First-principles data

monoclinic HfO2(-111) fluorinated to 18.3 F atoms/nm², O atom (bonded to H and C; donating an H bond to F) of intact adsorbed HCOOH, at a coverage of 0.76/nm² / PBEsol ΔSCF on r2SCAN+rVV10 geometries (remark: its lab check passed, but had no case like this; the surface is metastable, as it has a lower form; a bond of the surface opens) / E_B(O 1s) (adsorbate-free surface E_vac = 0, calibrated to one experimental line) 540.87 eV / O 1s BE shift from the substrate signal 3.04 eV
OH-terminated α-cristobalite SiO2(101) bearing 4.9 single Si–OH groups per square nanometer, surface O atom (bonded to H and Si, and to Zr of the adsorbate; level with the adsorbate-free surface's top heavy atom) beside the adsorbed product of the step Zr-O-H* + Hf(NMe2)4 → Zr-O-Hf(NMe2)3* + HNMe2 (earlier: ZrCl4 binds at O-H and loses Cl as HCl, then H2O replaces the grafted group's Cl with OH, releasing HCl (three times)), at a coverage of 0.61/nm² / HSE06 ΔSCF on r2SCAN+rVV10 geometries (remark: its lab check passed, but had no case like this; the product may have lower forms) / E_B(O 1s) (adsorbate-free surface E_vac = 0, calibrated to one experimental line) 539.42 eV / O 1s BE shift from the substrate signal 1.47 eV
OH-terminated amorphous Al2O3 (7.2 OH nm⁻²), O atom (bonded to H and C; accepting an H bond from O, donating an H bond to O) of intact adsorbed tBuCOOH, at a coverage of 0.90/nm² / r2SCAN ΔSCF on r2SCAN+rVV10 geometries (remark: one small patch, and a learned potential made the glass; the surface is metastable, as it has a lower form) / E_B(O 1s) (adsorbate-free surface E_vac = 0, calibrated to one experimental line) 539.14 eV / O 1s BE shift from the substrate signal 3.11 eV / initial-state component of the O 1s binding energy shift with respect to the substrate line 2.63 eV / final-state component of the O 1s CLS (referenced to the substrate line) 0.48 eV
OH-terminated amorphous InGaZnO4 (6.9 OH nm⁻²), O atom (in MoO2; bonded to Mo; accepting an H bond from O; one of 2 alike) of the adsorbed product of the step O-H* + O-MoO2Cl* → (O)2MoO2* + HCl (earlier: MoO2Cl2 binds at O-H and loses Cl as HCl), at a coverage of 0.86/nm² / PBEsol ΔSCF on r2SCAN+rVV10 geometries (remark: its lab check passed, but had no case like this; one small patch, and a learned potential made the glass; the surface is metastable, as it has a lower form; the product may have lower forms) / E_B(O 1s) (adsorbate-free surface E_vac = 0, calibrated to one experimental line) 535.34 eV / O 1s BE shift from the substrate signal 0.70 eV